Formula & Space group & Case & Method & Remark & Result \\
\hline
Ru(0001), with a quarter layer of O in hcp hollows (2×2) & - & B atom (in BCl2; bonded to 2 Cl, and to O of the surface) of reacted BCl3 (split into BCl2 (on O and Ru) and Cl (on Ru)), coverage 0.99 per nm² & r2SCAN ΔSCF on r2SCAN+rVV10 geometries & not checked against measurements; other products may be lower & EB(B 1s) + Φ(adsorbate-free surface) − EB(B 1s of B bonded to 3 Cl in gas-phase BCl₃) -3.35 eV; initial-state (IS) shift of the B 1s core-electron binding energy from that of B attached to 3 Cl in gaseous BCl₃, corrected by adding the adsorbate-free surface's work function -1.02 eV; screening contribution to the B 1s binding energy shift with respect to B bound to 3 Cl in gaseous BCl₃, with the work function of the adsorbate-free surface added -2.33 eV \\
the gas-phase reaction Fe(acnac)2 → Fe(acnac) + acnac & - & acnac: 4-methylamino-3-penten-2-onato & r2SCAN-D4//PBE0-D3(BJ) & not checked against measurements; a ground state's spin is unsure & enthalpy of bond dissociation at 298 K 461.8 kJ/mol \\
hydroxylated MgO(111) with 13.1 bridging OH per nm² & - & reaction O-H* + SiMe3(NMe2) → O-SiMe3* + HNMe2 (first ligand exchange), 0.91 nm² surface cell & r2SCAN+rVV10 & other bonds change too & ΔZPE of reaction (separated reactants → separated products) 0.06 eV \\
substrate-free brookite-type TiO₂ film ((100) orientation, 6 cation layers) & - & hkl for a 9.2 × 5.4 × 5.1 Å cell, surface substitution of 1 × (2 N for 3 O) per 28 Å² cell per side & one-shot HSE06 on r2SCAN+rVV10 orbitals and geometries & not checked against measurements; the k-mesh can miss a band edge & IP (average of both sides) 6.97 eV \\
oxygen vacancy (V_O) in amorphous indium gallium zinc oxide with In:Ga:Zn = 10:1:1 & - & EF at the CBM, referenced to ½O₂ & HISS & a learned potential made the glass; not checked against measurements & σ over samples of min E_f + Em (long-range), charge +2 0.29 eV \\
a-Al₂O₃ slab with 7.2 surface OH per nm² & - & reaction O-H* + MoOF4 → O-MoOF3* + HF at a full inhibitor layer of acetylacetone (enol) (bound by Hacac + OH* → C5H7O2* + H2O; 3.6 per nm²), less one molecule per cell,, 1.11 nm² supercell & optB88-vdW//r2SCAN+rVV10 & not checked against measurements; one patch of a glass that a learned potential made; the slab has a lower form & reaction energy with the products still adsorbed, referenced to the separated reactants -1.42 eV; net reaction energy with reactants and products at infinite separation -0.96 eV \\
amorphous InGaZnO₄ generated with a cooling rate of 3 K/ps & - & O atom (neighbours Ga at 1.81 Å (which has 4 O), In at 2.05 Å (5 O), In at 2.13 Å (6 O)), pristine, quenched model 7 & HSE06 ΔSCF on r2SCAN geometries & not checked against measurements; a learned potential made the glass & O 1s BE shift vs. mean O BE of the defect-free film 0.02 eV \\
vitreous Al₃O₃N & - & one He atom, static geometry at the minimum-energy site of one simulation cell, centre 2.26 Å from the closest atom of the guest-free glass, closest contact He···O = 2.35 Å & r2SCAN+rVV10 & a learned potential made the glass & net charge on the He atom by Bader partitioning -0.04 e; maximum atomic displacement of the glass 0.10 Å; host strain energy 0.03 eV \\
β-Si3N4(0001) with 6.0 OH and 6.0 NH per nm² & - & Hf atom (in Cl3Hf; bonded to 3 Cl, and to O of the surface) of the adsorbed product of the step O-H* + HfCl4 → O-HfCl3* + HCl, coverage 0.67 per nm² & r2SCAN ΔSCF on r2SCAN+rVV10 geometries & not checked against measurements; the surface is metastable, as it has a lower form; the product may have lower forms; less sure for a transition metal in a compound & Hf 4f7/2 XPS shift due to initial-state effects, relative to Hf with 4 bonded Cl neighbors in HfCl₄ vapor -0.02 eV \\
baddeleyite (O₂Zr) & - & interstitial Ru atom (Ruᵢ), ground-state configuration along the migration path & PBEsol & a rival form or path lies close; the supercell may bias an open shell's anisotropy; not checked against measurements & minimum eigenvalue of the elastic dipole tensor P(q = +4), electron chemical potential at the VBM (positive for a defect that expands the host) -4.7 eV; intermediate principal value of the force dipole tensor (elastic dipole, positive for dilation of the crystal) in the +4 charge state, EF at the valence band top 11.7 eV; elastic dipole tensor, max. principal value (q = +4, EF at VBM, > 0 for expansion) 26.0 eV \\
gaseous MoCl(PMe3)2⁺ & - & quintet, cation of: chlorobis(trimethylphosphine)molybdenum & ωB97X-D3(BJ) & - & vibrational zero-point energy 6.324 eV \\
freestanding (001)-oriented HfO₂ thin film 6 cation layers thick, cut from the ferroelectric orthorhombic Pca2_1 phase & - & P along [001], double-sided H₂O adsorption (2 per face) with 1 H⁺ removed at P+ and re-adsorbed at P−, all per 26 Å² cell & r2SCAN+rVV10 & not checked against measurements & surface energy per unit area (mean of both faces, relative to the crystal and free H2O at 0 K) -0.2 J/m²; relative energy ΔE taking the bulk m-phase (P21/c) and isolated H₂O at 0 K as zero -4.8 meV per cation; bulk energy difference ΔE, parent phase minus monoclinic (P21/c) phase 44.8 meV per cation \\
dissociation of adsorbed CH₂CH into C₂H₂* and H* on Si-terminated t-MoSi₂(112) (tetragonal) & - & - & rev-vdW-DF2 & this method missed its lab check; the surface itself rearranges & activation barrier relative to the adsorbed reactant 1.45 eV \\
methylated amorphous SiO2 (a model of SiOCH), with 2.8 Si-CH3 and 1.4 OH per nm² & - & reaction [C4H12NSi]* + Ru(PhEt)(Et-chd) → [C4H12NSi]Ru(PhEt)* + Et-chd (Ru(PhEt)(Et-chd) = (1-ethyl-1,4-cyclohexadiene)(ethylbenzene)ruthenium) at a full inhibitor layer of bis(dimethylamino)dimethylsilane (bound by SiMe2(NMe2)2 + H* → SiC4H12N* + C2H7N; 0.7 per nm²), 1.45 nm² cell, gas at 10 Pa & transition-state theory on HSE06-D3(BJ)//r2SCAN+rVV10 & not checked against measurements; from a constrained structure, not a true saddle; one patch of a glass that a learned potential made; the slab may have a lower form; with estimated vibrations & log10 of the rate constant from the adsorbed state in s⁻¹ at 250 °C -15.4 \\
*SiClI₂ → *SiI₂ + *Cl on NbSi₂(10-12) (Si-terminated) & - & - & harmonic transition-state theory on optB88-vdW//rev-vdW-DF2 & the same calculation in rev-vdW-DF2 missed its lab check on barriers & log10(kf/s⁻¹) at 200 °C 8.9; log10(kf/s⁻¹) at 300 °C 9.5; log10(kf/s⁻¹) at 400 °C 10.0 \\
trifluoroacetylacetone (enol) adsorbed on Si(100)-(2×1), with one H on each dimer atom & - & coverage 0.85 per nm², reacted: C5H6O2F3 (with H from the surface, on Si), 1 O-H bond opened and 1 O-H bond formed & ωB97M-V//r2SCAN+rVV10 & not checked against measurements; other products may be lower & reactive adsorption energy from the gas (negative if exothermic) -1.65 eV \\
the first intermediate in the aqueous cleavage of the Si-O bond of Si(OCH2CH3)3-OCH2CH3 by water & - & 3 further explicit waters, in pure water, associative path; at this point: adduct & B3LYP-D4/C-PCM & - & d(Si–O) for the bond to the leaving group 2.152 Å \\
freestanding (001)-oriented Hf₀.₅Zr₀.₅O₂ thin film 5 cation layers thick, cut from the ferroelectric orthorhombic Pca2_1 phase & - & bulk polarization along c, layer-by-layer Hf/Zr ordering, no adsorbates, face labels follow the as-cut polarization & r2SCAN on r2SCAN+rVV10 geometries & not checked against measurements & bulk energy difference ΔE, parent phase minus monoclinic (P21/c) phase 55.3 meV per cation \\
2H-MoTe₂ & - & W-on-Mo substitution (W_Mo) & DD-RSH-CAM & - & nearest-neighbour W–Te distance, charge state 0 2.71 Å; W displacement from the ideal lattice site, charge state 0 0.00 Å \\
Co adatom defect in free-standing monolayer WSe₂ (2H phase) & - & - & r2SCAN+rVV10+SOC & such values missed their lab check & (+/0) CTL above the VBM 0.50 eV; (+/0) CTL below the CBM 0.91 eV; (+1/0) transition level referenced to vacuum -4.59 eV; (0/-) CTL above the VBM 1.42 eV; (0/-) CTL below the CBM 0.00 eV; (0/-1) transition level referenced to vacuum -3.67 eV \\
monoclinic Ga₂O₃ & - & Zn-on-Ga substitution (Zn_Ga), charge 0, spin 1/2, on the Ga site with 4 O at a mean 1.84 Å, about Cs symmetry, nucleus: Ga with 4 O at 1.83 to 1.87 Å, 4.43 Å from the atom with the most spin, mean of 2 alike & r2SCAN on HSE06 geometries & the isotropic part lacks core polarization; in a test radical the isotropic part was over 25% off the all-electron value & gallium-69 contact hyperfine constant -5.93 MHz; axial hyperfine coupling constant b of ⁶⁹Ga (with A∥ = a + 2b) 0.73 MHz \\
methylated silica glass (SiCOH) with three Si atoms per methyl group (simulation cell Si₃₀C₁₀O₅₅H₃₀) & - & one Xe atom, TS geometry at one supercell's bottleneck, centred 1.46 Å from the nearest atom of the empty host, with a closest Xe–H contact of 2.86 Å & r2SCAN+rVV10 & the glass is a bond-switching model & net charge on the Xe atom by Bader partitioning 0.04 e; maximum atomic displacement of the glass 2.02 Å; host strain energy 0.88 eV \\
cleavage of the Si-N bond in Si(OH)₃-NHSiH₃ (Si3N4 cluster model) by aqueous HF in the presence of H₃PO₄ & - & 1 M pre-complexed etchant, +3 explicit H2O, associative route & LC-ωPBE-D3(BJ)/SMD//B3LYP-D4 & this method missed its lab check & free energy of the pre-reaction complex with respect to the isolated reactants at 25 °C 22.3 kJ/mol; ΔG‡(TS1) vs. separated reactants (Si–F formation, 25 °C) 44.4 kJ/mol; free energy of the adduct intermediate relative to the isolated reactants at 25 °C -6.7 kJ/mol; product-complex free energy at 25 °C, referenced to the free reactants -48.3 kJ/mol \\
an isolated pair of neutral N and Ag atoms & - & lowest electronic state found & scalar-relativistic r2SCAN & - & highest occupied orbital eigenvalue εH at 0.15 Å -5.96 eV; highest occupied orbital eigenvalue εH at 0.2 Å -5.75 eV; highest occupied orbital eigenvalue εH at 0.25 Å -5.44 eV; highest occupied orbital eigenvalue εH at 0.3 Å -4.97 eV; highest occupied orbital eigenvalue εH at 0.35 Å -5.08 eV; highest occupied orbital eigenvalue εH at 0.4 Å -5.10 eV \\
reaction Mo(CH2CHCH2)(Cp)* → Mo(Cp)* + CH2CHCH2* on Mo(321) & - & - & r2SCAN+rVV10//rev-vdW-DF2 & the same calculation in rev-vdW-DF2 missed its lab check & activation barrier relative to the adsorbed reactant 1.22 eV \\
Yb-doped antipolar orthorhombic Pbca ZrO₂ with 6.25% Yb on the cation sites and 1.56% charge-compensating O vacancies on the O sites & - & zero stress, one Zr₃₀Yb₂O₆₃ special quasirandom structure (SQS) & r2SCAN+rVV10 & not checked against measurements; 4f levels left out & calculated VBM–CBM gap (counting any defect levels) 3.8 eV \\
zincblende Si₀.₅Ge₀.₅ & F-43m, cubic & interstitial Pt (Ptᵢ) diffusion, an ordered alloy, path: the lowest for long-range travel, charge 0 & HSE06 & not checked against measurements & lowest eigenvalue of the saddle-point elastic dipole tensor relative to the orientation-averaged ground state (positive for lattice expansion) -5.1 eV; intermediate principal component of the activation elastic dipole, saddle point minus orientation-averaged ground state (positive if it expands the crystal) -4.2 eV; ΔP_max, largest principal elastic dipole of the transition state after subtracting the orientation-averaged ground-state dipole (positive for dilatation of the crystal) 2.9 eV \\
B3 AlP & - & Ti-on-Al substitution (Ti_Al) & HSE06 & this method missed its lab check on levels & full width at half maximum of the emission band at 300 K for electron capture at charge +1 0.28 eV \\
gas-phase reaction WCl5(NCMe) → WCl5 + MeCN & - & NCMe: acetonitrile & ωB97M(2)//PBE0-D3(BJ) & this method missed its lab check; spin-orbit coupling is treated only roughly & enthalpy of bond dissociation at 298 K 79.2 kJ/mol \\
wurtzite GaN alloyed with Mg and Si at 4.17% and 4.17% of the cation sites, respectively & - & stress-free, Ga₄₄Mg₂Si₂N₄₈ SQS supercell, one configuration, monodomain & PBEsol & not checked against measurements & elastic stiffness C11 339 GPa; elastic stiffness C12 127 GPa; elastic stiffness C13 93 GPa; elastic stiffness C33 374 GPa; elastic stiffness C44 91 GPa \\
clean W(110) & - & reaction HfCp(NMe2)3 → C11H22HfN3* + H* (by C-H scission; HfCp(NMe2)3 = (cyclopentadienyl)tris(dimethylamido)hafnium) at a full inhibitor layer of trimethoxy(phenyl)silane (bound by SiPh(OMe)3 → SiC9H13O3* + ½ H2; 1.3 per nm²), surface cell area 1.48 nm², p = 10 Pa & transition-state theory on optB88-vdW//r2SCAN+rVV10 & not checked against measurements; with estimated vibrations & Arrhenius activation energy for reaction from the adsorbed state (250 °C) 0.84 eV; log10 of the rate constant from the adsorbed state in s⁻¹ at 250 °C 0.1; log10 of the reactive sticking coefficient at 250 °C -6.4 \\
Rh on Ta's site in amorphous Ta50C25N25 & - & mean over sites & PBEsol on r2SCAN geometries & not checked against measurements; a learned potential made the glass; sites were chosen for an easy hop of the host's atom & energy gained on bringing a Ta vacancy from far away to a neighbouring site -0.52 eV \\